Simulation summary

| Crystal | Symmetry | Case | Functional | Remark | Result |
|---|---|---|---|---|---|
| wurtzite AlN | P63mc | Sb on N's site, net spin 2 μB at charge +2 and 1 μB at charge +1 | HISS | the spin is unsure; such values missed their lab check | relaxation energy (charge +2, from the geometry of charge +1) 0.69 eV; Huang Rhys factor (charge +2, from the geometry of charge +1) 12; effective phonon energy (charge +2, along the +2/+1 configuration coordinate) 48 meV; relaxation energy (charge +1, from the geometry of charge +2) 0.73 eV; Huang Rhys factor (charge +1, from the geometry of charge +2) 12; effective phonon energy (charge +1, along the +2/+1 configuration coordinate) 50 meV |
| zinc blende ZnS | F$\bar{4}$3m | Ge-on-Zn substitution (Ge$_{\mathrm{Zn}}$), net spin 1 μB at charge +1 and 0 μB at charge 0 | DFT (r2SCAN) | such values missed their lab check | relaxation energy (charge +1, from the geometry of charge 0) 0.53 eV; Huang Rhys factor (charge +1, from the geometry of charge 0) 17; effective phonon energy (charge +1, along the +1/0 configuration coordinate) 30 meV; relaxation energy (charge 0, from the geometry of charge +1) 0.60 eV; Huang Rhys factor (charge 0, from the geometry of charge +1) 19; effective phonon energy (charge 0, along the +1/0 configuration coordinate) 30 meV |
| ZnO | - | vanadium-on-Zn substitution, net spin 0 μB at charge +3 and 1 μB at charge +2 | DFT (r2SCAN) | such values missed their lab check | relaxation energy (charge +3, from the geometry of charge +2) 0.85 eV; Huang Rhys factor (charge +3, from the geometry of charge +2) 20; effective phonon energy (charge +3, along the +3/+2 configuration coordinate) 37 meV; effective phonon energy (charge +2, along the +3/+2 configuration coordinate) 38 meV |
| m-HfO$_2$ | - | Cu–La complex (Cu$_{\mathrm{i}}$–La$_{\mathrm{Hf}}$), net spin 0 μB at charge 0 and 1 μB at charge -1, in a metastable form at charge 0 | DFT (r2SCAN) | one charge is never the lowest (negative U); from an extrapolated curve; such values missed their lab check | relaxation energy (charge -1, from the geometry of charge 0) 0.96 eV; Huang Rhys factor (charge -1, from the geometry of charge 0) 28 |
| rutile TiO$_2$ | - | Ru-on-Ti substitution (Ru$_{\mathrm{Ti}}$), net spin 3 μB at charge +1 and 2 μB at charge 0, in a metastable form at charge +1 | hybrid DFT (HSE06) | depends on the cell's size; such values missed their lab check | relaxation energy (charge +1, from the geometry of charge 0) 0.84 eV; Huang Rhys factor (charge +1, from the geometry of charge 0) 21; effective phonon energy (charge +1, along the +1/0 configuration coordinate) 33 meV; relaxation energy (charge 0, from the geometry of charge +1) 0.86 eV; Huang Rhys factor (charge 0, from the geometry of charge +1) 21; effective phonon energy (charge 0, along the +1/0 configuration coordinate) 32 meV |
| 4H-SiC | - | vacancy–P complex (V$_{\mathrm{C}}$–P$_{\mathrm{C}}$), on the quasi-cubic site of C and the quasi-cubic site of C, net spin 0 μB at charge +3 and 1 μB at charge +2 | HISS | the pair isn't bound at some charges; such values missed their lab check | relaxation energy (charge +3, from the geometry of charge +2) 0.66 eV; Huang Rhys factor (charge +3, from the geometry of charge +2) 15; effective phonon energy (charge +3, along the +3/+2 configuration coordinate) 40 meV; relaxation energy (charge +2, from the geometry of charge +3) 0.60 eV; Huang Rhys factor (charge +2, from the geometry of charge +3) 14; effective phonon energy (charge +2, along the +3/+2 configuration coordinate) 40 meV |
| beta-Si3N4 | P63/m | Ge on Si's site next to P on Si's site, net spin 1 μB at charge 0 and 0 μB at charge -1, in a metastable form at charge 0 | HISS | one charge is never the lowest (negative U); it has rearranged away from the named sites; such values missed their lab check | relaxation energy (charge 0, from the geometry of charge -1) 2.08 eV; relaxation energy (charge -1, from the geometry of charge 0) 3.29 eV |
| zinc blende Ge$_{0.5}$Si$_{0.5}$ | F$\bar{4}$3m | Nb-on-Ge substitution (Nb$_{\mathrm{Ge}}$) | DD-RSH-CAM | a charge may not be stable; unreliable, as a larger cell changes the relaxation energy greatly | relaxation energy (electron capture at charge 0) 0.16 eV |
| monoclinic ZrO$_2$ | - | Ga-on-Zr substitution (Ga$_{\mathrm{Zr}}$), net spin 1 μB at charge 0 and 0 μB at charge -1 | DFT (r2SCAN) | the same atoms are lower as another defect; from an extrapolated curve; such values missed their lab check | relaxation energy (charge 0, from the geometry of charge -1) 0.78 eV; Huang Rhys factor (charge 0, from the geometry of charge -1) 24 |
| diamond (C) | - | H–Al complex (H$_{\mathrm{i}}$–Al$_{\mathrm{C}}$), net spin 1 μB at charge -1 and 0 μB at charge -2 | DFT (r2SCAN) | the pair isn't bound at some charges; such values missed their lab check | relaxation energy (charge -1, from the geometry of charge -2) 0.18 eV; Huang Rhys factor (charge -1, from the geometry of charge -2) 2.2; effective phonon energy (charge -1, along the -1/-2 configuration coordinate) 81 meV; relaxation energy (charge -2, from the geometry of charge -1) 0.20 eV; Huang Rhys factor (charge -2, from the geometry of charge -1) 2.4; effective phonon energy (charge -2, along the -1/-2 configuration coordinate) 84 meV |
| corundum (Al$_2$O$_3$) | - | H–Zn complex (H$_{\mathrm{i}}$–Zn$_{\mathrm{Al}}$), net spin 1 μB at charge +1 and 0 μB at charge 0 | HISS | such values missed their lab check | relaxation energy (charge +1, from the geometry of charge 0) 1.29 eV; Huang Rhys factor (charge +1, from the geometry of charge 0) 27; effective phonon energy (charge +1, along the +1/0 configuration coordinate) 38 meV; relaxation energy (charge 0, from the geometry of charge +1) 1.71 eV; Huang Rhys factor (charge 0, from the geometry of charge +1) 34; effective phonon energy (charge 0, along the +1/0 configuration coordinate) 43 meV |
| bixbyite Y$_2$O$_3$ | - | O self-interstitial (O$_{\mathrm{i}}$), net spin 1 μB at charge +1 and 0 μB at charge 0 | DD-r2SCAN | from an extrapolated curve; such values missed their lab check | relaxation energy (charge +1, from the geometry of charge 0) 1.53 eV; Huang Rhys factor (charge +1, from the geometry of charge 0) 51 |
| zinc-blende GaAs | F-43m | Pt on Ga's site | r2SCAN with HSE06 band edges | unreliable, as a larger cell changes the relaxation energy greatly | relaxation energy (hole capture at charge -1) 0.14 eV |
| zinc-blende AlAs | F-43m | O on As's site, net spin 1 μB at charge 0 and 0 μB at charge -1 | HISS | such values missed their lab check | relaxation energy (charge 0, from the geometry of charge -1) 1.05 eV; relaxation energy (charge -1, from the geometry of charge 0) 0.71 eV |
| monoclinic Ga$_2$O$_3$ | - | vacancy–Zr complex (V$_{\mathrm{Ga}}$–Zr$_{\mathrm{Ga}}$), on the Ga site with 4 O neighbours at a mean 1.84 Å and the Ga site with 4 O neighbours at a mean 1.84 Å, net spin 2 μB at charge 0 and 1 μB at charge -1 | HISS | it has rearranged away from the named sites; one charge is never the lowest (negative U); such values missed their lab check | relaxation energy (charge 0, from the geometry of charge -1) 1.44 eV; Huang Rhys factor (charge 0, from the geometry of charge -1) 37; effective phonon energy (charge 0, along the 0/-1 configuration coordinate) 34 meV; relaxation energy (charge -1, from the geometry of charge 0) 1.45 eV; Huang Rhys factor (charge -1, from the geometry of charge 0) 35; effective phonon energy (charge -1, along the 0/-1 configuration coordinate) 37 meV |
| α-quartz GeO$_2$ | - | N-on-O substitution (N$_{\mathrm{O}}$), net spin 1 μB at charge +2 and 2 μB at charge +1, in a metastable form at charge +1 | HISS | it has rearranged away from the named sites; the same atoms are lower as another defect; a lower electronic state was found; such values missed their lab check | relaxation energy (charge +2, from the geometry of charge +1) 2.05 eV; Huang Rhys factor (charge +2, from the geometry of charge +1) 87; effective phonon energy (charge +2, along the +2/+1 configuration coordinate) 21 meV; relaxation energy (charge +1, from the geometry of charge +2) 2.34 eV; Huang Rhys factor (charge +1, from the geometry of charge +2) 140; effective phonon energy (charge +1, along the +2/+1 configuration coordinate) 15 meV |
| diamond cubic Si | Fd-3m | C on Si's site next to interstitial Na, net spin 1 μB at charge 0 and 0 μB at charge -1 | HISS | one charge is never the lowest (negative U); the pair isn't bound at some charges; such values missed their lab check | relaxation energy (charge 0, from the geometry of charge -1) 0.22 eV; Huang Rhys factor (charge 0, from the geometry of charge -1) 16; effective phonon energy (charge 0, along the 0/-1 configuration coordinate) 13 meV; relaxation energy (charge -1, from the geometry of charge 0) 0.22 eV; Huang Rhys factor (charge -1, from the geometry of charge 0) 15; effective phonon energy (charge -1, along the 0/-1 configuration coordinate) 15 meV |
| diamond-cubic Ge | Fd-3m | Ta on Ge's site | hybrid DFT (HSE06) | an unsure finite-size correction; unreliable, as a larger cell changes the relaxation energy greatly; this method missed its lab check on levels | relaxation energy (electron capture at charge 0) 0.09 eV; mean phonon energy (electron capture at charge 0) 22 meV |
| tetragonal rutile SnO$_2$ | - | P-on-O substitution (P$_{\mathrm{O}}$), net spin 1 μB at charge +4 and 0 μB at charge +3 | HISS | it has rearranged away from the named sites; one charge is never the lowest (negative U); the same atoms are lower as another defect; an unsure charge correction; from an extrapolated curve; such values missed their lab check | relaxation energy (charge +3, from the geometry of charge +4) 0.68 eV; Huang Rhys factor (charge +3, from the geometry of charge +4) 16 |
| HfSiO4 | I41/amd | vanadium (V, which isn't a vacancy) on Hf's site, net spin 1 μB at charge 0 and 2 μB at charge -1 | hybrid DFT (HSE06) | such values missed their lab check | relaxation energy (charge 0, from the geometry of charge -1) 1.12 eV; Huang Rhys factor (charge 0, from the geometry of charge -1) 24; effective phonon energy (charge 0, along the 0/-1 configuration coordinate) 39 meV; relaxation energy (charge -1, from the geometry of charge 0) 1.33 eV; Huang Rhys factor (charge -1, from the geometry of charge 0) 33; effective phonon energy (charge -1, along the 0/-1 configuration coordinate) 35 meV |
| quartz (SiO$_2$) | P3$_2$21 | Zr–Zr complex (Zr$_{\mathrm{Si}}$–Zr$_{\mathrm{Si}}$), net spin 1 μB at charge +1 and 0 μB at charge 0 | hybrid DFT (HSE06) | it has rearranged away from the named sites; the pair isn't bound at some charges; such values missed their lab check | relaxation energy (charge 0, from the geometry of charge +1) 2.14 eV |
| zinc blende BAs | - | Ru-on-B substitution (Ru$_{\mathrm{B}}$) | r2SCAN with HSE06 band edges | unreliable, as a larger cell changes the relaxation energy greatly | relaxation energy (hole capture at charge 0) 0.28 eV |
| ZnGaInO$_4$ | P2/m | F–Si complex (F$_{\mathrm{i}}$–Si$_{\mathrm{Ga}}$), with its cations ordered, net spin 1 μB at charge +1 and 0 μB at charge 0, in a metastable form at charge 0 | hybrid DFT (HSE06) | the same atoms are lower as another defect; such values missed their lab check | relaxation energy (charge 0, from the geometry of charge +1) 2.04 eV |
| bixbyite In2O3 | Ia-3 | Hf on In's site next to a vacancy of O, on the In site with 6 O neighbours at a mean 2.19 Å, net spin 1 μB at charge +2 and 0 μB at charge +1 | DD-r2SCAN | the pair isn't bound at some charges; such values missed their lab check | relaxation energy (charge +2, from the geometry of charge +1) 0.87 eV; Huang Rhys factor (charge +2, from the geometry of charge +1) 39; effective phonon energy (charge +2, along the +2/+1 configuration coordinate) 18 meV; effective phonon energy (charge +1, along the +2/+1 configuration coordinate) 18 meV |